Calculated properties

PET-MAD-S 1.6 (machine-learned potential) gives Zn2Ga4Se5S3 (Pm) (remark: doubtful: it includes the strain energy of another functional's geometry) a mixing enthalpy with respect to R3m ZnGa2Se4 and R3m ZnGa2S4 of 3.276 meV per atom.